Simulation summary

Q: What does r²SCAN on r²SCAN+rVV10 geometries give for a free-standing (110) film of 6 cation layers cut from tetragonal (P42/nmc) ZrO2 (indexed on a 3.6 × 3.6 × 5.2 Å cell, with 1 × (O replaced by 2 F) on each face per 26 Å² cell) (remark: not checked against measurements; it may have no barrier to the lower form; only metastable)?
A: The surface formation energy (mean of both faces, relative to the crystal and free HF and H2O at 0 K) is 0.27 J/m^2, the ΔE vs. bulk m-phase (P21/c) and free HF and H2O at 0 K is 154.7 meV per cation, the ΔE_rxn per O exchanged for 2 F (clean-slab reference, HF consumed, H2O formed, negative if favored) is -2.645 eV and the absolute electrostatic potential energy difference between the vacuum regions on either side of the slab is 0.05 eV.

Task: estimate the PBEsol on r²SCAN+rVV10 geometries result for a polar o-phase (Pca21) HfO2 (001) film with 6 layers of metal ions and vacuum on both sides (polar axis: c, biaxial strain: -1.5%, adsorbates per 25 Å² cell: 1 OH⁻ (positive face) + 1 H⁺ (negative face)) (remark: not checked against measurements).
Answer: surface formation energy (mean of both faces, relative to the equally strained crystal and free H2O at 0 K) 1.27 J/m^2, energy relative to the bulk monoclinic (P21/c) phase without strain and free H2O at 0 K 419.8 meV per cation and energy of the equally strained parent crystal relative to the unstrained bulk monoclinic (P21/c) phase 84.0 meV per cation